Within r2SCAN meta-GGA, (V_N + H) near the interface of Al0.25Ga0.75N(0001) with overlying Al2O3 (1.5 Å into the Al0.25Ga0.75N from interface 1, the Ga face, (0001), of Al0.25Ga0.75N against Al2O3) (remark: one site in one model; the defect moves or rebonds away from this site; includes a wider rearrangement of the stack; not checked against measurements) is found to have a binding energy (positive if bound) relative to a free H atom (Fermi level at the CBM of Al0.25Ga0.75N) of 2.06 eV.